DFT results

Task: estimate the DFT (r2SCAN) result for a Zn atom (bonded to 4 O; 2.64 Å from the defect) at interstitial H (charge -1; as H on metal; nearest metals In at 1.8 Å, In at 1.9 Å, Zn at 2.6 Å, Ga at 2.8 Å and In at 3.4 Å) in low-density amorphous InGaZnO₄ (5.24 g/cm³) (remark: such values missed their lab check; a learned potential made the glass; usually not the lowest form at this charge; includes a lasting rearrangement of the glass).
Answer: ⁶⁷Zn C_Q 19.3 MHz and EFG asymmetry parameter η 0.77